{"compound": "cesium strontium bromide (CsSrBr3)", "space_group": "#62", "method": "r²SCAN+U ΔSCF, scaled to measurement", "estimated E_abs (Ce³⁺, lowest 4f→5d) [eV]": 3.59}
{"compound": "scandium molybdate (Sc2Mo3O12)", "space_group": "#113", "method": "DFT (r2SCAN)", "average volume per atom [Å³/atom]": 15}
{"compound": "Rb3MoO5", "space_group": "#140", "method": "r²SCAN+U", "E_form [eV per atom]": -1.9}
{"compound": "AgZn6AlTe2S6", "space_group": "Pmn21", "method": "DFT (r2SCAN)", "average volume per atom [Å³/atom]": 22}
{"compound": "HfAl2 (118)", "space_group": "#141", "method": "DFT (r2SCAN)", "surface energy γ [J/m2]": 1.8}
{"compound": "Al4Sb2Te3", "space_group": "#44", "method": "hybrid DFT (HSE06)", "calculated smallest direct gap [eV]": 1.62, "calculated band-gap energy (incl. SOC) [eV]": 1.50}
{"compound": "MgZnSi2P4", "space_group": "#82", "method": "hybrid DFT (HSE06)", "calculated E_g [eV]": 2.0}
{"compound": "Ba4IrPb12", "space_group": "#229", "method": "DFT (r2SCAN)", "bulk elastic modulus [GPa]": 42}
{"compound": "GdZr6ReO16", "space_group": "#97", "method": "DFT (r2SCAN)", "total magnetic moment per atom [μB per atom]": 0.0}
{"compound": "Sc3Zr3Ni2", "space_group": "Pmc21", "method": "DFT (r2SCAN)", "total magnetic moment per atom [μB per atom]": 0.0}
{"compound": "LaTi3VN5", "space_group": "Pmmn", "method": "DFT (r2SCAN)", "modulus of elasticity in shear [GPa]": 122, "E-modulus [GPa]": 310}
{"compound": "Ba6Pd5", "space_group": "R-3", "method": "DFT (r2SCAN)", "mass density [g cm⁻³]": 6.61, "energy relative to competing phases [meV per atom]": 76, "cohesive energy [eV per atom]": 3.45, "N(E_F) [per eV per atom]": 0.46}
{"compound": "Gd16MnSi7O40", "space_group": "#1", "method": "DFT (r2SCAN)", "E_form [eV per atom]": -3.5}
{"compound": "Y2Ni2S", "space_group": "#166", "method": "DFT (PBEsol)", "modulus of elasticity in shear [GPa]": 42, "E-modulus [GPa]": 111}
{"compound": "CsSrMnCrN4", "space_group": "#57", "method": "DFT (PBEsol)", "average volume per atom [Å³/atom]": 16}
{"compound": "NiGeO4", "space_group": "#62", "method": "r²SCAN+rVV10", "E_form [eV per atom]": -1.4}